Formula; Space group; Method; Remark; Formation energy from the elements [eV/atom]
Pt3Au; Pm-3m; LDA; doubtful: it includes the strain energy of another functional's geometry; 0.07
orthorhombic NiPt5Ge3Si; Amm2; r2SCAN; doubtful: it includes the strain energy of another functional's geometry; -0.47
cubic BiMnMg; F-43m; optB86b-vdW; -; 0.21
tetragonal WRbN2F; P4/mmm; optB86b-vdW; -; -0.91
monoclinic Bi2Sn6AuCu; C2; PBE; doubtful: it includes the strain energy of another functional's geometry; 0.05
trigonal HfZrS2Se2; P-3m1; PBE+D3(BJ); -; -1.51
cubic TiZrSr2O6; Fm-3m; TPSS; -; -3.28
SnAsF; P3m1; PBE+D3(BJ); -; -0.68